crystal  symmetry  method  elastic constant (C11) [GPa]  elastic constant (C12) [GPa]  elastic constant (C13) [GPa]  elastic constant (C33) [GPa]  elastic constant (C44) [GPa]
La-Pd-In compound La$_3$Pd$_2$In$_3$  P$\bar{6}$2m  r2SCAN  91.8  53.0  56.6  83.4  37.3